Calculated properties

Crystal, Space group, Case, Theory, Surface energy γ [J m⁻²]
CsCl-type LiPd, -, (3 1 0) face, GGA-PBEsol, 1.29
TiBe8Sn7As12P4, P1, (1 2 -1) face, r²SCAN, 0.91
MgBe2Te3, Cc, (33-1) surface, r²SCAN, 0.38
TiSe3, P2_1/m, (0 0 1) face, r2SCAN+rVV10, 0.18